(11$\bar{2}$0)-oriented chromium gallium carbide surface (space group R$\bar{3}$m, rhombohedral), t$_{film}$ = 7.1 Å; HSE06; electronic DOS in a window of about ±0.2 eV centered on the Fermi energy: 0.213 states/eV per atom; spin polarization around the Fermi energy: 7.83 %; largest single-site spin moment (m$_{max}$): 2.747 μ_B
strontium monogermanide, (001) slab, thickness t ≈ 10 Å; LDA (remark: doubtful); electronic DOS in a window of about ±0.2 eV centered on the Fermi energy: 0.445 states/eV per atom
BiSb3Te6 (space group Imm2); PBEsol; electronic DOS in a window of about ±0.2 eV centered on the Fermi energy: 0.662 states/eV per atom
(10$\bar{1}$0)-oriented Ta$_{2}$Nb surface (space group P$\bar{3}$m1, trigonal), t$_{film}$ = 8.0 Å; r2SCAN; electronic DOS in a window of about ±0.2 eV centered on the Fermi energy: 1.442 states/eV per atom
HfZrTa2Se8 (space group C2/m), sheet, 1 layer; BEEF-vdW; electronic DOS in a window of about ±0.2 eV centered on the Fermi energy: 0.391 states/eV per atom
(110)-oriented Au$_{5}$Ag$_{4}$Al surface (space group P4/mmm, tetragonal), t$_{film}$ = 6.2 Å; r2SCAN+rVV10; electronic DOS in a window of about ±0.2 eV centered on the Fermi energy: 0.315 states/eV per atom
(0001)-oriented CaPd$_{3}$Au$_{2}$ surface (space group R$\bar{3}$m, rhombohedral), t$_{film}$ = 7.0 Å; PBEsol; electronic DOS in a window of about ±0.2 eV centered on the Fermi energy: 0.511 states/eV per atom
(100)-oriented CaZn$_{3}$Al surface (space group I4mm, tetragonal), t$_{film}$ = 10.4 Å; LDA; electronic DOS in a window of about ±0.2 eV centered on the Fermi energy: 0.498 states/eV per atom
(110)-oriented Y$_{2}$NiZn surface (space group P4/mmm, tetragonal), t$_{film}$ = 7.2 Å; r2SCAN; electronic DOS in a window of about ±0.2 eV centered on the Fermi energy: 0.765 states/eV per atom
(010)-oriented FePt$_{3}$Cu$_{2}$ surface (space group Cmmm, orthorhombic), t$_{film}$ = 5.8 Å; r2SCAN; electronic DOS in a window of about ±0.2 eV centered on the Fermi energy: 0.531 states/eV per atom; spin polarization around the Fermi energy: -45.56 %; largest single-site spin moment (m$_{max}$): 3.611 μ_B
Al, (0001) film, about 14 Å thick, with Ti for the outermost Al; LDA; electronic DOS in a window of about ±0.2 eV centered on the Fermi energy: 1.122 states/eV per atom; spin polarization around the Fermi energy: 4.25 %; largest single-site spin moment (m$_{max}$): 0.364 μ_B
AuCu2Sn4, (0001) film, about 9 Å thick (on the ordered crystal's own axes), with In for the outermost Sn; HSE06; electronic DOS in a window of about ±0.2 eV centered on the Fermi energy: 0.471 states/eV per atom
CdSn$_{4}$Se$_{5}$, (001) slab, ~15 Å slab cut parallel to the {100} planes of the cubic parent structure; vdW-DF3-opt1; electronic DOS in a window of about ±0.2 eV centered on the Fermi energy: 0.150 states/eV per atom
MoGeO$_{2}$ (space group R$\bar{3}$m, rhombohedral); vdW-DF2; electronic DOS in a window of about ±0.2 eV centered on the Fermi energy: 0.339 states/eV per atom; average band velocity magnitude at E$_{F}$: 6.203 10⁵ m/s
Sr2Zn6Ga3, (10-10) film, about 13 Å thick (on the ordered crystal's own axes), with Tl for the outermost Ga; LDA; electronic DOS in a window of about ±0.2 eV centered on the Fermi energy: 0.368 states/eV per atom
Hf3PdNi2Al3 (space group P-62m), (10-10) surface, 6.0 Å film; r2SCAN+rVV10; electronic DOS in a window of about ±0.2 eV centered on the Fermi energy: 0.899 states/eV per atom
(10$\bar{1}$0)-oriented Li$_{2}$NbF$_{6}$ surface (space group P$\bar{3}$1m, trigonal), t$_{film}$ = 17.1 Å; r2SCAN; electronic DOS in a window of about ±0.2 eV centered on the Fermi energy: 1.474 states/eV per atom
(100)-oriented Sn$_{3}$TeSe$_{3}$ surface (space group P2$_{1}$/m, monoclinic), t$_{film}$ = 8.8 Å; SOGGA; electronic DOS in a window of about ±0.2 eV centered on the Fermi energy: 0.315 states/eV per atom
(100)-oriented perovskite rubidium copper trifluoride surface (space group I4/mcm, tetragonal), t$_{film}$ = 5.9 Å; PBEsol; electronic DOS in a window of about ±0.2 eV centered on the Fermi energy: 0.216 states/eV per atom
(110)-oriented TaRh$_{2}$Al surface (space group P4/mmm, tetragonal), t$_{film}$ = 8.1 Å; HSE03; electronic DOS in a window of about ±0.2 eV centered on the Fermi energy: 0.631 states/eV per atom
(11$\bar{2}$0)-oriented discandium carbide surface (space group P$\bar{3}$m1, trigonal), t$_{film}$ = 9.9 Å; r2SCAN; electronic DOS in a window of about ±0.2 eV centered on the Fermi energy: 0.704 states/eV per atom
MnCoNiSe$_{3}$ (space group P2$_{1}$/m, monoclinic), nanosheet, number of layers: 1; rVV10 (remark: doubtful); electronic DOS in a window of about ±0.2 eV centered on the Fermi energy: 0.613 states/eV per atom; spin polarization around the Fermi energy: 35.92 %; largest single-site spin moment (m$_{max}$): 2.776 μ_B
(11$\bar{2}$0)-oriented C40 titanium disilicide surface, t$_{film}$ = 8.6 Å; LDA; electronic DOS in a window of about ±0.2 eV centered on the Fermi energy: 0.566 states/eV per atom
(11$\bar{2}$0)-oriented Nb$_{2}$SC MAX phase surface (space group P6$_{3}$/mmc, hexagonal), t$_{film}$ = 8.2 Å; AM05; electronic DOS in a window of about ±0.2 eV centered on the Fermi energy: 0.518 states/eV per atom
(101)-oriented HfTi$_{2}$Ge$_{2}$ surface (space group P4/mbm, tetragonal), t$_{film}$ = 12.2 Å; r2SCAN; electronic DOS in a window of about ±0.2 eV centered on the Fermi energy: 0.781 states/eV per atom
Nb4SnC2S (space group P-6m2), (11-20) surface, 4.9 Å film; r2SCAN; electronic DOS in a window of about ±0.2 eV centered on the Fermi energy: 0.524 states/eV per atom
Fe2Zr3Si4 (space group C2/m); OFR2; electronic DOS in a window of about ±0.2 eV centered on the Fermi energy: 0.504 states/eV per atom
(11$\bar{2}$0)-oriented La$_{3}$BiS$_{2}$ surface (space group P$\bar{3}$m1, trigonal), t$_{film}$ = 8.6 Å; TASK; electronic DOS in a window of about ±0.2 eV centered on the Fermi energy: 0.463 states/eV per atom
(110)-oriented Ta$_{2}$Se$_{3}$ surface (space group P2$_{1}$/m, monoclinic), t$_{film}$ = 5.9 Å; PBEsol; electronic DOS in a window of about ±0.2 eV centered on the Fermi energy: 0.230 states/eV per atom
(101)-oriented BaCa surface (space group P4/nmm, tetragonal), t$_{film}$ = 8.3 Å; HSE06; electronic DOS in a window of about ±0.2 eV centered on the Fermi energy: 1.134 states/eV per atom
Lu$_{2}$Cu$_{2}$In (space group P4/mbm, tetragonal); r2SCAN; electronic DOS in a window of about ±0.2 eV centered on the Fermi energy: 0.654 states/eV per atom
(311)-oriented nickel digermanide surface (space group Fm$\bar{3}$m, cubic), t$_{film}$ = 8.5 Å; r2SCAN; electronic DOS in a window of about ±0.2 eV centered on the Fermi energy: 0.386 states/eV per atom